| Crystal | Space group | Case | Method | Remark | Result |
|---|---|---|---|---|---|
| theta-Al2O3 | C2/m | F on O's site, charge 0, spin 1/2, on the O site with 3 Al at a mean 1.79 Å, about Cs symmetry, nucleus: O with 3 Al at 1.76 to 1.87 Å, 3.05 Å from the atom with the most spin | DD-PBE0 on HSE06 geometries | this charge is never the stable one | isotropic ¹⁷O hyperfine constant A_iso -29.4 MHz; oxygen-17 anisotropic hyperfine constant b, defined by A∥ = a + 2b -3.59 MHz; ¹⁷O quadrupole coupling constant 3.26 MHz; integrated spin magnetization in the atom's Voronoi volume 0.041 electrons |
| quartz (silica) | #154 | O_i–O_i pair, charge 0, spin 1, about C1 symmetry, nucleus: O with 2 Si at 1.61 to 1.62 Å, 3.2 Å from the atom with the most spin | PBEsol on HSE06 geometries | - | isotropic ¹⁷O hyperfine constant A_iso -1.28 MHz; oxygen-17 anisotropic hyperfine constant b, defined by A∥ = a + 2b -1.21 MHz; ¹⁷O quadrupole coupling constant -5.29 MHz; integrated spin magnetization in the atom's Voronoi volume 0.011 electrons |
| m-hafnium oxide | - | In_Hf–V_O pair, charge 0, spin 1/2, on the O site with 3 Hf at a mean 2.08 Å, about C1 symmetry, nucleus: O with 2 Hf at 2.01 to 2.09 Å and 1 In at 2.12 Å, 2.12 Å from the atom with the most spin | r2SCAN on HSE06 geometries | this charge is never the stable one; in a test radical the isotropic part was over 25% off the all-electron value | isotropic ¹⁷O hyperfine constant A_iso -43.0 MHz; oxygen-17 anisotropic hyperfine constant b, defined by A∥ = a + 2b -6.99 MHz |
| bixbyite indium oxide | - | N_O–F_i pair, charge -1, spin 1/2, about C1 symmetry, nucleus: O with 4 In at 2.13 to 2.23 Å, 2.87 Å from the atom with the most spin | HSE06 | a lower, rearranged state exists | isotropic ¹⁷O hyperfine constant A_iso -9.80 MHz; oxygen-17 anisotropic hyperfine constant b, defined by A∥ = a + 2b -7.36 MHz; ¹⁷O quadrupole coupling constant 2.48 MHz; nuclear quadrupole coupling asymmetry η 0.88; integrated spin magnetization in the atom's Voronoi volume 0.038 electrons; net s-electron spin within the atom's projector augmented-wave sphere 0.002 electrons |
| monoclinic ZrO2 | P21/c | Fe on Zr's site, charge +2, spin 3, about C1 symmetry, nucleus: O with 1 Fe at 1.80 Å and 2 Zr at 2.18 to 2.21 Å, 1.8 Å from the atom with the most spin | r2SCAN on HSE06 geometries | in a test radical the isotropic part was over 25% off the all-electron value | isotropic ¹⁷O hyperfine constant A_iso -6.43 MHz; oxygen-17 anisotropic hyperfine constant b, defined by A∥ = a + 2b -3.58 MHz |
| InGaZnO4 (IGZO) | #10 | Zn_In defect, Ga and Zn ordered in rows, charge +1, spin 1, on the In site with 6 O at a mean 2.19 Å, about Cs symmetry, nucleus: O with 2 Zn at 2.06 to 2.09 Å and 2 In at 2.19 to 2.24 Å, with the most spin, mean of 2 alike | HSE06 | - | isotropic ¹⁷O hyperfine constant A_iso -14.4 MHz; oxygen-17 anisotropic hyperfine constant b, defined by A∥ = a + 2b -36.2 MHz; ¹⁷O quadrupole coupling constant -8.87 MHz; nuclear quadrupole coupling asymmetry η 0.05; integrated spin magnetization in the atom's Voronoi volume 0.462 electrons; net s-electron spin within the atom's projector augmented-wave sphere 0.007 electrons |
| β-Ga2O3 | C2/m | N on O's site next to interstitial H, charge +1, spin 1/2, on the O site with 3 Ga at a mean 1.87 Å, about C1 symmetry, nucleus: O with 3 Ga at 1.84 to 1.96 Å, 2.68 Å from the atom with the most spin | r2SCAN on HSE06 geometries | this charge is never the stable one; in a test radical the isotropic part was over 25% off the all-electron value | isotropic ¹⁷O hyperfine constant A_iso -23.5 MHz; oxygen-17 anisotropic hyperfine constant b, defined by A∥ = a + 2b -10.6 MHz |
| hexagonal germanium dioxide | - | V_Ge defect, charge -3, spin 1/2, about C1 symmetry, nucleus: O with 2 Ge at 1.74 to 1.75 Å, 2.95 Å from the atom with the most spin | DD-PBE0 on HSE06 geometries | this charge is never the stable one | isotropic ¹⁷O hyperfine constant A_iso -7.03 MHz; oxygen-17 anisotropic hyperfine constant b, defined by A∥ = a + 2b -1.83 MHz; ¹⁷O quadrupole coupling constant -7.53 MHz; integrated spin magnetization in the atom's Voronoi volume 0.009 electrons |
| rutile TiO2 | P42/mnm | interstitial H next to interstitial H, charge 0, spin 1, about C1 symmetry, nucleus: O with 3 Ti at 1.87 to 2.03 Å, 5.85 Å from the atom with the most spin | HSE06 | - | isotropic ¹⁷O hyperfine constant A_iso 3.04 MHz; oxygen-17 anisotropic hyperfine constant b, defined by A∥ = a + 2b -1.39 MHz; integrated spin magnetization in the atom's Voronoi volume 0.015 electrons; net s-electron spin within the atom's projector augmented-wave sphere -0.001 electrons; local p-channel spin population (PAW-sphere projection) -0.008 electrons |
| A-type lanthanum oxide | - | V_O–V_O pair, charge -3, spin 3/2, on the O site with 4 La at a mean 2.39 Å and the O site with 4 La at a mean 2.39 Å, about C2h symmetry, nucleus: O with 4 La at 2.31 to 2.42 Å, 2.4 Å from the atom with the most spin, mean of 4 alike | PBEsol on HSE06 geometries | the ground state is unsure | isotropic ¹⁷O hyperfine constant A_iso -0.24 MHz; oxygen-17 anisotropic hyperfine constant b, defined by A∥ = a + 2b 0.81 MHz; ¹⁷O quadrupole coupling constant 1.04 MHz; integrated spin magnetization in the atom's Voronoi volume 0.116 electrons |
| ZnO (zinc oxide) | - | In_Zn–V_Zn pair, charge 0, spin 1/2, about C1 symmetry, nucleus: O with 4 Zn at 1.96 to 1.98 Å, 3.0 Å from the atom with the most spin | HSE06 | - | isotropic ¹⁷O hyperfine constant A_iso -4.35 MHz; oxygen-17 anisotropic hyperfine constant b, defined by A∥ = a + 2b -5.83 MHz; ¹⁷O quadrupole coupling constant -0.47 MHz; nuclear quadrupole coupling asymmetry η 0.47; integrated spin magnetization in the atom's Voronoi volume 0.031 electrons; net s-electron spin within the atom's projector augmented-wave sphere 0.001 electrons |
| ordered Hf0.5Zr0.5O2 | #7 | Ge_Hf defect, polar orthorhombic phase, Hf and Zr in alternate (001) planes, charge +1, spin 1/2, about C1 symmetry, nucleus: O with 1 Ge at 1.98 Å, 1 Hf at 2.09 Å and 1 Zr at 2.24 Å, 2.32 Å from the atom with the most spin | HSE06 | - | isotropic ¹⁷O hyperfine constant A_iso -43.9 MHz; oxygen-17 anisotropic hyperfine constant b, defined by A∥ = a + 2b -42.8 MHz; ¹⁷O quadrupole coupling constant -3.77 MHz; nuclear quadrupole coupling asymmetry η 0.43; integrated spin magnetization in the atom's Voronoi volume 0.255 electrons; net s-electron spin within the atom's projector augmented-wave sphere 0.007 electrons |
| AlN (aluminum nitride) | - | O_N defect, charge 0, spin 1/2, about Cs symmetry, nucleus: O with 4 Al at 1.85 to 2.03 Å, part of the defect, 2.03 Å from the atom with the most spin | PBEsol on HSE06 geometries | this charge is never the stable one | isotropic ¹⁷O hyperfine constant A_iso -245 MHz; oxygen-17 anisotropic hyperfine constant b, defined by A∥ = a + 2b -7.52 MHz; ¹⁷O quadrupole coupling constant -0.58 MHz; integrated spin magnetization in the atom's Voronoi volume 0.097 electrons |
| hafnon (hafnium silicate) | - | V_Si defect, charge 0, spin 1, about C1 symmetry, nucleus: O with 1 Si at 1.63 Å and 2 Hf at 2.15 to 2.23 Å, 3.28 Å from the atom with the most spin | HSE06 | a lower, rearranged state exists; the state is in doubt | isotropic ¹⁷O hyperfine constant A_iso -1.59 MHz; oxygen-17 anisotropic hyperfine constant b, defined by A∥ = a + 2b -1.33 MHz; integrated spin magnetization in the atom's Voronoi volume 0.012 electrons; local p-channel spin population (PAW-sphere projection) 0.010 electrons |
| Si2N2O | Cmc21 | Zn on Si's site, charge +1, spin 3/2, about C1 symmetry, nucleus: O with 2 Si at 1.61 to 1.64 Å, 2.64 Å from the atom with the most spin | DD-PBE0 on HSE06 geometries | not fully relaxed | isotropic ¹⁷O hyperfine constant A_iso -4.64 MHz; oxygen-17 anisotropic hyperfine constant b, defined by A∥ = a + 2b -1.50 MHz; ¹⁷O quadrupole coupling constant -5.19 MHz; integrated spin magnetization in the atom's Voronoi volume 0.023 electrons |
| rutile tin dioxide | - | V_Sn defect, charge -1, spin 1/2, about C1 symmetry, nucleus: O with 1 O at 1.31 Å and 1 Sn at 2.39 Å, part of the defect and with the most spin | DD-PBE0 on HSE06 geometries | the state is in doubt | isotropic ¹⁷O hyperfine constant A_iso -56.9 MHz; oxygen-17 anisotropic hyperfine constant b, defined by A∥ = a + 2b -105 MHz; ¹⁷O quadrupole coupling constant 16.5 MHz; integrated spin magnetization in the atom's Voronoi volume 0.605 electrons |